r2SCAN on HSE06 geometries predicts that the Sn_Si–Cᵢ center in silicon (Si) (charge +1, spin 1/2, about Cs symmetry, nucleus: Sn with 4 Si at 2.55 to 2.70 Å, part of the defect, 3.88 Å from the atom with the most spin) (remark: sensitive to the k-mesh; the isotropic part lacks core polarization) has a Fermi contact term of the ¹¹⁹Sn hyperfine interaction of 14.4 MHz and a ¹¹⁹Sn dipolar hyperfine coupling T (A∥ = a_iso + 2T) of -1.39 MHz.
transition-state theory on HSE06-D3(BJ)//r2SCAN+rVV10 gives tricarbonyl(trimethylenemethane)ruthenium adsorbed on a full inhibitor layer of methanesulfonic acid (bound by MeSO3H + OH* → CH3SO3* + H2O; 3.4 per nm²) on amorphous SiO₂ with 4.1 OH/nm² (in-plane cell area 1.45 nm²) (remark: not checked against measurements; one patch of a glass that a learned potential made; the slab has a lower form; with estimated vibrations) an Ea(molecular desorption, 250 °C) in the Arrhenius rate law of 0.57 eV, a log10 k_des (k_des in s⁻¹) for desorption of the intact molecule at 150 °C of 10.7, a log10 k_des (k_des in s⁻¹) for desorption of the intact molecule at 250 °C of 12.1 and a log10 k_des (k_des in s⁻¹) for desorption of the intact molecule at 350 °C of 12.9.
ωB97X-D3(BJ) predicts that the prereaction complex for the ligand exchange SiH₃N(CH₃)₂(g) + AlI₃(g) → SiH₂IN(CH₃)₂(g) + AlHI₂(g) (singlet state) has a d(Al–H) for the bond formed by the reaction of 3.19 Å and an Al-H MBO (bond formed on reaction) of 0.00.
hybrid DFT (HSE06) gives Feᵢ in alpha-alumina (charge state +2) a minimum principal value of the onsite force-constant tensor Φii of the iron atom of 36.7 eV/Å², a middle eigenvalue of the on-site force-constant matrix of Fe of 36.7 eV/Å² and a Fe self-force constant along the stiffest principal axis of 40.1 eV/Å².
r2SCAN+rVV10//rev-vdW-DF2 predicts that the reaction Ru(Me-amd)2* → Ru(CH3NC(CH3)NCH2)(Me-amd)* + H* on Ru(0001) (Me-amd: N,N'-dimethylacetamidinate) (remark: the same calculation in rev-vdW-DF2 missed its lab check) has an activation energy (Ea) relative to the adsorbed reactant state of 0.45 eV.
ωB97X-D3(BJ) gives gaseous AgCl(PMe3)⁻ (doublet, anion of: chloro(trimethylphosphine)silver) (remark: the ion is at best metastable) an Ag–Cl separation of 2.618 Å, an Ag–P separation of 2.523 Å and a bond angle ∠(Cl–Ag–P) of 84 °.
HISS + transition-state theory with r2SCAN prefactors predicts that amorphous indium zinc oxide (In:Zn = 1:5 in atomic ratio) with interstitial hydrogen (remark: a learned potential made the glass; the activation energy is too high, to judge by measurements) has a sample-to-sample standard deviation of the diffusion activation energy, charge +1, 100–400 °C of 0.18 eV.
DFT (r2SCAN) predicts that an O atom (bonded to 2 In and 1 Zn; 3.08 Å from the defect) at an O vacancy holding one H (charge +1; as H on metal; the missing O was bonded to 3 In and 1 Ga; nearest metals Ga at 1.9 Å, In at 2.2 Å, In at 2.4 Å, In at 2.6 Å and Zn at 3.3 Å) in low-density amorphous InGaZnO₄ (5.53 g/cm³) (remark: such values missed their lab check; a learned potential made the glass; includes a lasting rearrangement of the glass) has a ¹⁷O quadrupole coupling constant (C_Q) of 4.30 MHz and an asymmetry parameter η of the electric field gradient tensor of 0.39.
r2SCAN+rVV10 gives the band of the O-H stretch of hydrogen-bonded OH bonded to Ga (2 modes per cell) on (010) facet of beta-phase Ga₂O₃ hydroxylated to 5.8 terminal and 5.8 bridging OH sites per nm² (1.4 nm² per periodic cell) (remark: not checked against measurements; noisy force constants) an absolute IR intensity A per cell (E-field perpendicular to the surface) of 24 km/mol.
DFT (r2SCAN) predicts that Agᵢ in polar orthorhombic hafnium oxide (#29) (lowest-energy state along the hop path) (remark: a rival form or path lies close; the supercell may bias an open shell's anisotropy; not checked against measurements) has a lowest principal elastic dipole moment at charge 0 (positive sign: defect expands the lattice) of 17.1 eV, an intermediate eigenvalue of the elastic dipole tensor in charge state 0 (positive for lattice expansion) of 24.8 eV and a highest principal component of the elastic dipole tensor, P_max (charge state 0, positive for expansion of the host) of 32.6 eV.
DFT (r2SCAN) gives a Ga atom (bonded to 4 O; 2.31 Å from the defect) at an O vacancy (charge +2; the missing O was bonded to 3 Ga; nearest metals Ga at 2.3 Å, Ga at 2.3 Å, Ga at 2.6 Å, Ga at 2.8 Å and Ga at 3.5 Å) in amorphous Ga-Zn oxide (Ga:Zn = 5:1) (remark: not checked against measurements; a learned potential made the glass; without the cell's charged background, about 0.2 eV higher per unit of positive charge; with the core hole its sign may differ) an initial-state Ga 1s binding energy relative to the average for gallium in the defect-free film of 0.18 eV and an initial-state Ga 1s core-level shift (CLS) from the same atom's binding energy in the pristine structure of 0.20 eV.
r2SCAN-D4//ωB97X-D3(BJ) gives the gas-phase electron-impact dissociative ionization CF₃COF + e⁻ → FCO⁺ + CF₃ + 2e⁻ (parent molecule: trifluoroacetyl fluoride) a thermochemical onset at 0 K of 13.06 eV.